Calculated properties

We ran r2SCAN meta-GGA on Tl2Ba3SrCu2HgO10 (I4mm) and found that its formation energy per atom is -1.7 eV/atom.
We ran r2SCAN+rVV10 on RbKGe2Br6 (C2/c) and found that its formation energy per atom is -1.1 eV/atom.